{"compound": "gaseous TeH(tBu)", "system": "name: (tert-butyl)hydridotellurium", "method": "G0W0@ωB97X-D3(BJ)//ωB97X-D3(BJ)", "remark": "not checked against measurements", "binding energy of occupied level 8 (counted from the highest, with levels of like energy grouped) [eV]": 15.6, "binding energy of occupied level 9 (counted from the highest, with levels of like energy grouped) [eV]": 17.8, "binding energy of occupied level 10 (counted from the highest, with levels of like energy grouped) [eV]": 19.9, "binding energy of occupied level 11 (counted from the highest, with levels of like energy grouped) [eV]": 22.6, "binding energy of occupied level 12 (counted from the highest, with levels of like energy grouped) [eV]": 25.7}
{"compound": "gaseous In(OiPr)3", "system": "name: triisopropoxoindium", "method": "G0W0@ωB97X-D3(BJ)//ωB97X-D3(BJ)", "remark": "not checked against measurements", "binding energy of occupied level 8 (counted from the highest, with levels of like energy grouped) [eV]": 13.2, "binding energy of occupied level 9 (counted from the highest, with levels of like energy grouped) [eV]": 13.8, "binding energy of occupied level 10 (counted from the highest, with levels of like energy grouped) [eV]": 14.1, "binding energy of occupied level 11 (counted from the highest, with levels of like energy grouped) [eV]": 14.7, "binding energy of occupied level 12 (counted from the highest, with levels of like energy grouped) [eV]": 15.2, "binding energy of occupied level 13 (counted from the highest, with levels of like energy grouped) [eV]": 16.0}
{"compound": "gaseous InMeCl2", "system": "name: dichloro(methyl)indium", "method": "G0W0@ωB97X-D3(BJ)//ωB97X-D3(BJ)", "remark": "not checked against measurements", "binding energy of occupied level 8 (counted from the highest, with levels of like energy grouped) [eV]": 22.8, "binding energy of occupied level 9 (counted from the highest, with levels of like energy grouped) [eV]": 23.7, "binding energy of occupied level 10 (counted from the highest, with levels of like energy grouped) [eV]": 24.4, "binding energy of occupied level 11 (counted from the highest, with levels of like energy grouped) [eV]": 25.7, "binding energy of occupied level 12 (counted from the highest, with levels of like energy grouped) [eV]": 25.8, "binding energy of occupied level 13 (counted from the highest, with levels of like energy grouped) [eV]": 25.9}
{"compound": "gaseous AlBr3(py)", "system": "name: tribromo(pyridine)aluminium", "method": "G0W0@ωB97X-D3(BJ)//ωB97X-D3(BJ)", "remark": "not checked against measurements", "binding energy of occupied level 8 (counted from the highest, with levels of like energy grouped) [eV]": 12.7, "binding energy of occupied level 9 (counted from the highest, with levels of like energy grouped) [eV]": 14.1, "binding energy of occupied level 10 (counted from the highest, with levels of like energy grouped) [eV]": 14.5, "binding energy of occupied level 11 (counted from the highest, with levels of like energy grouped) [eV]": 15.4, "binding energy of occupied level 12 (counted from the highest, with levels of like energy grouped) [eV]": 16.4, "binding energy of occupied level 13 (counted from the highest, with levels of like energy grouped) [eV]": 17.5}
{"compound": "gaseous AlMe(OH2)", "system": "name: aqua(methyl)aluminium", "method": "G0W0@ωB97X-D3(BJ)//ωB97X-D3(BJ)", "remark": "not checked against measurements", "binding energy of occupied level 8 (counted from the highest, with levels of like energy grouped) [eV]": 34.0}
{"compound": "gaseous GeFCl", "system": "name: chlorofluorogermylene", "method": "G0W0@ωB97X-D3(BJ)//ωB97X-D3(BJ)", "remark": "not checked against measurements", "binding energy of occupied level 8 (counted from the highest, with levels of like energy grouped) [eV]": 25.0, "binding energy of occupied level 9 (counted from the highest, with levels of like energy grouped) [eV]": 36.0}
{"compound": "gaseous SiH2ClI", "system": "name: chloroiodosilane", "method": "G0W0@ωB97X-D3(BJ)//ωB97X-D3(BJ)", "remark": "not checked against measurements", "binding energy of occupied level 8 (counted from the highest, with levels of like energy grouped) [eV]": 21.7, "binding energy of occupied level 9 (counted from the highest, with levels of like energy grouped) [eV]": 25.8}
{"compound": "gaseous SnMe(vinyl)", "system": "name: methyl(vinyl)tin", "method": "G0W0@ωB97X-D3(BJ)//ωB97X-D3(BJ)", "remark": "not checked against measurements", "binding energy of occupied level 8 (counted from the highest, with levels of like energy grouped) [eV]": 18.7, "binding energy of occupied level 9 (counted from the highest, with levels of like energy grouped) [eV]": 21.9, "binding energy of occupied level 10 (counted from the highest, with levels of like energy grouped) [eV]": 23.9}
{"compound": "gaseous GeH3(SMe)", "system": "name: (methanethiolato)germane", "method": "G0W0@ωB97X-D3(BJ)//ωB97X-D3(BJ)", "remark": "not checked against measurements", "binding energy of occupied level 8 (counted from the highest, with levels of like energy grouped) [eV]": 20.8, "binding energy of occupied level 9 (counted from the highest, with levels of like energy grouped) [eV]": 24.3}
{"compound": "gaseous ZnEt(NiPr2)", "system": "name: (diisopropylamido)(ethyl)zinc", "method": "G0W0@ωB97X-D3(BJ)//ωB97X-D3(BJ)", "remark": "not checked against measurements", "binding energy of occupied level 8 (counted from the highest, with levels of like energy grouped) [eV]": 12.6, "binding energy of occupied level 9 (counted from the highest, with levels of like energy grouped) [eV]": 13.7, "binding energy of occupied level 10 (counted from the highest, with levels of like energy grouped) [eV]": 14.0, "binding energy of occupied level 11 (counted from the highest, with levels of like energy grouped) [eV]": 14.2, "binding energy of occupied level 12 (counted from the highest, with levels of like energy grouped) [eV]": 14.3, "binding energy of occupied level 13 (counted from the highest, with levels of like energy grouped) [eV]": 14.7}
{"compound": "gaseous ZnMe(OH)", "system": "name: hydroxo(methyl)zinc", "method": "G0W0@ωB97X-D3(BJ)//ωB97X-D3(BJ)", "remark": "not checked against measurements", "binding energy of occupied level 8 (counted from the highest, with levels of like energy grouped) [eV]": 17.7, "binding energy of occupied level 9 (counted from the highest, with levels of like energy grouped) [eV]": 22.2, "binding energy of occupied level 10 (counted from the highest, with levels of like energy grouped) [eV]": 29.5}
{"compound": "gaseous Sn(OH)(iPr-amd)", "system": "name: (N,N'-diisopropylacetamidinato)(hydroxo)tin", "method": "G0W0@ωB97X-D3(BJ)//ωB97X-D3(BJ)", "remark": "not checked against measurements", "binding energy of occupied level 8 (counted from the highest, with levels of like energy grouped) [eV]": 12.9, "binding energy of occupied level 9 (counted from the highest, with levels of like energy grouped) [eV]": 13.1, "binding energy of occupied level 10 (counted from the highest, with levels of like energy grouped) [eV]": 13.8, "binding energy of occupied level 11 (counted from the highest, with levels of like energy grouped) [eV]": 14.4, "binding energy of occupied level 12 (counted from the highest, with levels of like energy grouped) [eV]": 14.9, "binding energy of occupied level 13 (counted from the highest, with levels of like energy grouped) [eV]": 15.3}
{"compound": "gaseous AlBr3(OMe2)", "system": "name: tribromo(dimethyl ether)aluminium", "method": "G0W0@ωB97X-D3(BJ)//ωB97X-D3(BJ)", "remark": "not checked against measurements", "binding energy of occupied level 8 (counted from the highest, with levels of like energy grouped) [eV]": 13.7, "binding energy of occupied level 9 (counted from the highest, with levels of like energy grouped) [eV]": 15.3, "binding energy of occupied level 10 (counted from the highest, with levels of like energy grouped) [eV]": 15.9, "binding energy of occupied level 11 (counted from the highest, with levels of like energy grouped) [eV]": 18.1, "binding energy of occupied level 12 (counted from the highest, with levels of like energy grouped) [eV]": 18.2, "binding energy of occupied level 13 (counted from the highest, with levels of like energy grouped) [eV]": 18.9}
{"compound": "gaseous Al(CH2Ph)Cl2", "system": "name: (benzyl)dichloroaluminium", "method": "G0W0@ωB97X-D3(BJ)//ωB97X-D3(BJ)", "remark": "not checked against measurements", "binding energy of occupied level 8 (counted from the highest, with levels of like energy grouped) [eV]": 12.4, "binding energy of occupied level 9 (counted from the highest, with levels of like energy grouped) [eV]": 13.3, "binding energy of occupied level 10 (counted from the highest, with levels of like energy grouped) [eV]": 13.3, "binding energy of occupied level 11 (counted from the highest, with levels of like energy grouped) [eV]": 13.9, "binding energy of occupied level 12 (counted from the highest, with levels of like energy grouped) [eV]": 14.3, "binding energy of occupied level 13 (counted from the highest, with levels of like energy grouped) [eV]": 14.6}